Computed values

- HfVSe4 in Cmmm: DFT (PBEsol) density of states within about 0.2 eV of the Fermi energy 0.654 states/eV per atom, spin polarisation of the electronic states near the Fermi level 83.18 %, maximum atom-resolved spin moment 1.314 μB